{"formula": "MoB2Te4", "sg": "P-6m2", "xc": "r²SCAN+rVV10", "rigidity modulus [GPa]": 32, "modulus of elasticity [GPa]": 77}
{"formula": "HgTe2", "sg": "Pa-3", "xc": "r²SCAN+rVV10", "mean atomic volume [Å³/atom]": 31.7}
{"formula": "Pb7TiO16", "sg": "P-1", "case": "temperature: 300", "xc": "Boltzmann equation in PET-MAD, on a structure that the potential relaxed and DFT didn't", "Tr(κ_L)/3 at 300 K (BTE, ML interatomic potential) [W m⁻¹ K⁻¹]": 4.16, "lattice contribution to the thermal conductivity at 300 K, maximum over all directions (Boltzmann transport, machine-learnt potential) [W m⁻¹ K⁻¹]": 4.57, "LTC in the most thermally resistive direction at 300 K from the phonon Boltzmann equation with MLIP force constants [W m⁻¹ K⁻¹]": 3.60, "MLIP-based Boltzmann-transport lattice thermal conductivity anisotropy (highest/lowest direction) at 300 K": 1.27, "isotropic average of κ_l at 300 K in the absence of isotopic disorder (MLFF-based Boltzmann transport calculation) [W m⁻¹ K⁻¹]": 4.17, "MLIP-predicted mean relative line width of the phonon modes at 300 K from the Peierls-Boltzmann equation [%]": 2.07}
{"formula": "Hf2TeO6", "sg": "P2_1/c", "xc": "r²SCAN+D4", "magnetic moment per atom [μB/atom]": 0.00}
{"formula": "VCr2MnAl", "sg": "R3m", "case": "temperature: 300", "xc": "Boltzmann equation in r²SCAN", "average phonon linewidth-to-frequency ratio at 300 K from the Boltzmann transport equation with r2SCAN [%]": 0.17, "Wigner coherence term as a fraction of the total lattice thermal conductivity at 300 K (r2SCAN, Boltzmann transport) [%]": 0.17}
{"formula": "MoB2O6", "sg": "C2", "xc": "HSE06", "high-frequency dielectric constant ε_∞": 2.14, "frequency of the softest optical mode at the Brillouin-zone center [1/cm]": 18, "maximum phonon frequency ω_max at Γ (with NAC) [1/cm]": 1500}
{"formula": "SbTe2", "sg": "C2/m", "xc": "r²SCAN+rVV10", "mean atomic volume [Å³/atom]": 34.1}
{"formula": "Cs2RbInAs2", "sg": "Ibam", "case": "temperature: 300", "xc": "Boltzmann equation in PET-MAD, on a structure that the potential relaxed and DFT didn't", "Tr(κ_L)/3 at 300 K (BTE, ML interatomic potential) [W m⁻¹ K⁻¹]": 0.65, "lattice contribution to the thermal conductivity at 300 K, maximum over all directions (Boltzmann transport, machine-learnt potential) [W m⁻¹ K⁻¹]": 0.84, "LTC in the most thermally resistive direction at 300 K from the phonon Boltzmann equation with MLIP force constants [W m⁻¹ K⁻¹]": 0.45, "MLIP-based Boltzmann-transport lattice thermal conductivity anisotropy (highest/lowest direction) at 300 K": 1.87, "isotropic average of κ_l at 300 K in the absence of isotopic disorder (MLFF-based Boltzmann transport calculation) [W m⁻¹ K⁻¹]": 0.65, "MLIP-predicted mean relative line width of the phonon modes at 300 K from the Peierls-Boltzmann equation [%]": 3.20}
{"formula": "Ge7Se", "sg": "P2/m", "case": "temperature: 300", "xc": "r2SCAN", "four-phonon scattering rate of heat-carrying phonons normalized to their total rate at 300 K (Boltzmann equation, r2SCAN functional) [%]": 12.9, "MFP below which phonons contribute 50% of κ_lat at 300 K (r²SCAN, BTE) [nm]": 63.6}
{"formula": "ordered AlSb0.25As0.75", "sg": "P-43m", "xc": "G0W0 with spin-orbit coupling", "computed electronic band gap [eV]": 1.57}
{"formula": "MgMnO3", "sg": "Pnma", "xc": "r²SCAN+U", "mean atomic volume [Å³/atom]": 9.1}
{"formula": "SiTe4", "sg": "P-4", "xc": "HSE06", "computed electronic band gap [eV]": 0.40}
{"formula": "NiIr2O6", "sg": "P42/mnm", "xc": "r2SCAN", "mean atomic volume [Å³/atom]": 10.3}
{"formula": "strontium scandate", "sg": "Pnma", "xc": "HSE06", "computed electronic band gap [eV]": 5.15}
{"formula": "Ti7Ge2N10", "sg": "P-3m1", "case": "compare: mixture", "xc": "PBEsol against the same mixture relaxed again", "PBEsol decomposition energy ΔE_decomp (compound minus competing-phase mixture) [meV atom⁻¹]": 22}
{"formula": "Ba13O12", "sg": "I4/m", "xc": "r²SCAN, for the best-conducting or the mean polarisation", "photon energy at which the interband ε_2 reaches 1 for the best-conducting or the mean polarization [eV]": 4.77, "lowest plasmon energy (best-conducting or mean polarization) [eV]": 1.37}
{"formula": "Zr11VO24", "sg": "P1", "xc": "r²SCAN+U, with HSE06's ε∞", "maximum phonon frequency ω_max at Γ (with NAC) [1/cm]": 825, "zero-frequency birefringence": 0.59}
{"formula": "LiVRuGe", "sg": "F-43m", "xc": "r2SCAN", "mean atomic volume [Å³/atom]": 12.9}
{"formula": "Re2IrB6", "sg": "Pmmn", "xc": "time-dependent r²SCAN", "main peak position of the TDDFT energy-loss function [eV]": 27.7}
{"formula": "Pb2MnO4", "sg": "P4_2/mbc", "xc": "r2SCAN", "magnetic moment per atom [μB/atom]": 0.00}
{"formula": "NbOsSn", "sg": "F-43m", "xc": "r2SCAN", "mean atomic volume [Å³/atom]": 20.1}
{"formula": "SiCH3", "sg": "P-3", "xc": "r²SCAN+rVV10", "rigidity modulus [GPa]": 16, "modulus of elasticity [GPa]": 40}
{"formula": "ZnInON", "sg": "P3m1", "xc": "HSE06", "computed minimum vertical gap between the valence and conduction bands [eV]": 1.10, "computed E_g^SOC [eV]": 1.09, "calculated density [g/cm3]": 6.28, "ΔE vs. competing phases [meV atom⁻¹]": 94}
{"formula": "lead hexafluorosilicate", "sg": "R-3m", "xc": "HSE06", "computed electronic band gap [eV]": 7.70}